First-principles data

S solute at the (11-23)[1-100] symmetrical tilt grain boundary in hcp Ru (X_Ru substitutional at the GB, distance to GB plane 1.2 Å, one X atom per 0.83 nm²) was studied in DFT (r2SCAN) (remark: this method missed its lab check), where its segregation energy from a substitutional site in bulk Ru (negative if bound) equals -1.91 eV. A V<sub>Si</sub>-V<sub>N</sub> pair in beta-Si<sub>3</sub>N<sub>4</sub> (3-fold Si-coordinated N site, mean distance 1.74 Å, total magnetic moment 1 μB for q = 0 and 0 μB for q = -1, metastable configuration for q = 0) was studied in HISS (remark: such values missed their lab check), where its relaxation energy (charge 0, from the geometry of charge -1) equals 0.95 eV, its Huang Rhys factor (charge 0, from the geometry of charge -1) equals 11, its effective phonon energy (charge 0, along the 0/-1 configuration coordinate) equals 79 meV, its relaxation energy (charge -1, from the geometry of charge 0) equals 0.99 eV, its Huang Rhys factor (charge -1, from the geometry of charge 0) equals 11 and its effective phonon energy (charge -1, along the 0/-1 configuration coordinate) equals 87 meV. Within DFT (r2SCAN), WSi<sub>2</sub> (C11b), (112)[1-10] symmetric tilt GB, S on Si site (one solute per 0.82 nm² of boundary area) (remark: not checked against measurements) is found to have a Rice-Wang change in the work of separation per solute atom (negative if embrittling) (solute at its most stable site on either fracture surface) of -0.91 eV, a change in the work of separation per area (solute at its most stable site on either fracture surface) of -0.18 J/m² and a free-surface segregation energy from a substitutional site in bulk WSi2 (negative if bound) (solute at its most stable site on either fracture surface) of -3.11 eV. Within HSE06-D3(BJ)//r2SCAN+rVV10, aniline adsorbed on Si(100)-(2×1) with Cl-Si-Si-Cl surface dimers (one Cl per dimer atom) (cell footprint 1.18 nm²) (remark: not checked against measurements) is found to have a molecular adsorption energy (negative if bound) of -0.41 eV. the gas-phase dissociation IrO2(OH)2⁻ → IrO(OH)2⁻ + O was studied in ωB97M-V//ωB97X-D3(BJ) (remark: not checked against measurements; unsure, as CCSD(T) disagrees; a ground state's spin is unsure), where its dissociation energy at 0 K equals 4.08 eV. the fourth transition state in the aqueous cleavage of the Si-N bond of Si(NH2)2F-NHSiH3 (a cluster model of silicon nitride) by HF2⁻ with NH4⁺ (3 further explicit waters, etchant at 1 mol/L, its parts already together, associative path; at this point: H transfer) was studied in B3LYP-D4/C-PCM, where its Si-N distance (bond to the leaving group) equals 1.919 Å and its magnitude of the imaginary frequency equals 38 cm-1. A freestanding 3.94 nm (100) film of Mo (space group Im-3m) (thickness 25 ML, temperature 300 K, current direction [001]) was studied in PBEsol on rescaled r2SCAN geometries (remark: not checked against measurements), where its ballistic conductance per width (Fermi level shifted by -0.2 eV) equals 43.3 G₀/nm, its ballistic conductance per width (Fermi level shifted by -0.1 eV) equals 46.3 G₀/nm, its ballistic conductance per width (Fermi level shifted by +0.1 eV) equals 43.4 G₀/nm and its ballistic conductance per width (Fermi level shifted by +0.2 eV) equals 48.0 G₀/nm. the gas-phase dissociation Si(allyl)F3⁻ → Si(allyl)F2 + F⁻ was studied in ωB97M-V//ωB97X-D3(BJ) (remark: not checked against measurements; the ion is at best metastable), where its dissociation energy at 0 K equals 2.67 eV. An ordered monolayer of the amine C12H27N (R-NH2 → RNH2*, R = dodecyl) on bare W(110) was studied in optB88-vdW on rev-vdW-DF2 geometries (remark: not checked against measurements; a small difference, which magnifies errors), where its reaction energy per added molecule (on going from 3.54 to 4.04 per nm², negative if favourable) equals -2.0 eV and its reaction energy per added molecule (on going from 4.04 to 4.72 per nm², negative if favourable) equals -2.3 eV. A C atom (in C5H7O2; bonded to 2 C and O) of reacted acetylacetone (enol) (split into C5H7O2 (on Al and N) and H (on N)) on clean (10-10) surface of AlN (surface coverage 1.08 nm⁻²) was studied in PBEsol ΔSCF on r2SCAN+rVV10 geometries (remark: its lab check passed, but had no case like this; other products may be lower), where its core-level C 1s binding energy (from the vacuum level of the adsorbate-free surface, calibrated to one measured line) equals 290.38 eV. One H2O molecule in amorphous SiOₓ with x = 1.75 (modelled as Si40O70) (at one cell's lowest site, centred 2.71 Å from the nearest atom of the undisturbed glass, closest contact H to O 1.90 Å) was studied in rev-vdW-DF2 on r2SCAN+rVV10 geometries (remark: not checked against measurements; the glass is a bond-switching model), where its solution energy (from the free gas, negative if bound) equals -0.51 eV. Within B2GP-PLYP-D3(BJ)//ωB97X-D3(BJ), cleavage of the CF<sub>3</sub>CFC(O)CF(CF<sub>3</sub>)<sub>2</sub>–F bond in gas-phase C<sub>6</sub>F<sub>12</sub>O (parent molecule: perfluoro(2-methyl-3-pentanone)) (remark: not checked against measurements) is found to have a bond dissociation energy at 0 K of 4.50 eV. Within scalar-relativistic PBE0, an isolated system of one neutral magnesium atom and one neutral indium atom (lowest-energy state found, zero impact parameter, as a function of c.m. collision energy) (remark: not checked against measurements) is found to have a distance of closest approach (at 1 eV) of 2.224 Å, a distance of closest approach (at 3 eV) of 1.979 Å, a distance of closest approach (at 10 eV) of 1.617 Å, a distance of closest approach (at 30 eV) of 1.298 Å, a distance of closest approach (at 100 eV) of 1.008 Å and a distance of closest approach (at 300 eV) of 0.764 Å. Within rev-vdW-DF2//r2SCAN+rVV10, (dimethylamino)trimethylsilane adsorbed on (0001) face of 4H-SiC with a single OH on every outermost silicon (cell footprint 0.98 nm²) (remark: not checked against measurements; on the hexagonally stacked one of this polytype's two terraces) is found to have a molecular adsorption energy (negative if bound) of -0.55 eV. Within harmonic transition-state theory on RPBE//rev-vdW-DF2, the reaction Ir(EtCp)* + H* → Ir* + EtCpH* on Ir(111) (EtCpH: 1-ethylcyclopentadiene) (remark: the path may rise further; only an estimate, as no saddle converged) is found to have a log10 of the forward rate constant in s⁻¹ (200 °C, per site at unit coverages) of -15.7, a log10 of the forward rate constant in s⁻¹ (300 °C, per site at unit coverages) of -11.2, a log10 of the forward rate constant in s⁻¹ (400 °C, per site at unit coverages) of -8.1 and a log10 of the backward rate constant in s⁻¹ (300 °C, per site at unit coverages) of 6.9. O on N's site in a stack of monoclinic HfO2(010) between TiN(001) electrodes with 3.7 more O per nm² (outermost electrode layer at interface 1, site coordinated by 5 Ti, 9.4×10¹³ cm⁻²) was studied in LAK (remark: one site in one model; only its sign was checked against measurements), where its shift of the electron barrier (positive if the effective work function rises) equals -0.02 eV.